DFT results

perovskite NaSbO3 (space group Pnma); GLLB-SC; calculated band gap: 3.26 eV; vs measured: NaSbO3 (ilmenite, R-3): band gap 3.6 eV